RuCr$_8$ (I4/mmm) by MACE-MPA-0 (machine-learned potential) -> bulk modulus 199 GPa
Ni$_2$Pt$_4$Fe$_3$ (C2/m) by EAM (force field) -> bulk modulus 182 GPa
ordered Sn$_{0.5}$Si$_{0.5}$O$_2$ (Pc) by SevenNet-0 (machine-learned potential) -> bulk modulus 20 GPa
Al$_2$Cu$_2$Ag (P4/mbm) by EAM (force field) -> bulk modulus 103 GPa
CuY$_2$Te (Cmcm) by PBEsol -> bulk modulus 70 GPa
RbCsO (R3m) by LDA (remark: doubtful: it relaxed to a cell whose proportions differ from the given one's by over 8%) -> bulk modulus 16 GPa
ZrHfO (P2/m) by r2SCAN -> bulk modulus 174 GPa
Cu3Co2Pt4 (C2/m) by EAM (force field) -> bulk modulus 198 GPa
Ba2SiO2S2 (P21/m) by MACE-MPA-0+D3(BJ) (machine-learned potential) -> bulk modulus 43 GPa
Cu$_4$YLa$_3$S$_4$Te$_4$ (P1) by HSE06 -> bulk modulus 65 GPa
NiMg$_4$O$_5$ (C2/m) by PBEsol -> bulk modulus 168 GPa
Ru$_2$ZrSi$_2$ (I4/mmm) by PBEsol -> bulk modulus 203 GPa
RbHI$_2$ (I4/mcm) by r2SCAN -> bulk modulus 10 GPa
Co6BSn2 (Fm-3m) by PBEsol -> bulk modulus 205 GPa
Al$_3$Ga$_4$Ba (P4/mmm) by LDA -> bulk modulus 62 GPa
Ga$_3$SiCN$_3$ (Pm) by PBEsol -> bulk modulus 197 GPa